compound	system	theory	remark	Bader charge of the attacked Y [e]	Bader charge of the leaving O [e]	Bader charge of the molecule's Br [e]	Bader charge of the transferred H [e]
Y2O3 with an amorphous structure	reaction Y-O + HBr → Y-Br + H-O of one molecule with one Y-O bond, at one 2.2 Å bond picked for a low transition state, with the attacked Y bonded to 6 O, and the leaving O to 4 Y at angles of 92°, 113° and 136° to the bond, in the product	r²SCAN+rVV10	a learned potential made the glass; other bonds change too; the molecule falls apart with no barrier	2.15	-1.39	-0.75	0.58